DFT results

rhombohedral O$_8$SnZr$_3$ (R$\bar{3}$) | r2SCAN+rVV10 (remark: doubtful: the cell and its end members may not have kept one structure) | energy relative to the composition-weighted average of SnO$_2$ and ZrO$_2$ in their Pa$\bar{3}$ forms 83.91 meV atom⁻¹
rhombohedral O$_8$Sn$_3$Zr (R$\bar{3}$) | PET-OMAD-S (machine-learned potential) (remark: doubtful: the cell and its end members may not have kept one structure) | energy relative to the composition-weighted average of SnO$_2$ and ZrO$_2$ in their Pa$\bar{3}$ forms 28.79 meV atom⁻¹